{"compound": "monoclinic Hf0.5Zr0.5O2, space group P21/c, doped with scandium (12.5% of cation sites) and containing 3.12% compensating oxygen vacancies", "system": "on a (001) polar-phase template at -2% epitaxial strain, in its own energetically favored orientation, one Hf14Zr14Sc4O62 quasirandom configuration", "method": "r2SCAN+rVV10", "Bader charge of Sc (average) [e]": 2.10, "Bader charge of Hf (average) [e]": 2.71, "Bader charge of Zr (average) [e]": 2.67, "Bader charge of O (average) [e]": -1.35}
{"compound": "a-InGaZnO4 obtained at a quenching rate of 3 K ps⁻¹", "system": "O atom (neighbours Ga at 1.88 Å (which has 4 O), Zn at 1.93 Å (4 O), Zn at 2.08 Å (4 O), Zn at 2.11 Å (4 O); 2.5 Å from the defect) at an O vacancy (charge +2; the missing O was bonded to 1 In, 1 Ga and 2 Zn; nearest metals Zn at 2.1 Å, In at 2.2 Å, Zn at 2.3 Å, Ga at 2.6 Å and Ga at 3.6 Å)", "method": "LAK on r2SCAN geometries", "remark": "such values missed their lab check; a learned potential made the glass; includes a lasting rearrangement of the glass; the sign means little, as η is near 1", "¹⁷O quadrupole coupling C_Q (eQV_zz/h) [MHz]": -2.85, "asymmetry parameter of the nuclear quadrupole interaction": 0.95}